Simulation summary

the Cu Σ11(113) GB with C segregated to interstitial site 1 in a 2× supercell was studied in PET-MAD (a learned potential), where its ΔE_seg per defect equals -0.676 eV, its γGB equals -0.165 J m-2 and its grain-boundary free volume equals 0.264 angstrom.